DFT-r2SCAN run on beta-trisilicon tetranitride in P63/m, P_Si-C_N pair, most stable configuration of each charge state (remark: not checked against measurements) finished: trace of the relaxation volume tensor for q = +1, EF at the VBM = 0.9 Å3, relaxation volume at charge +1, Fermi level at the bottom of the conduction band = 3.2 Å3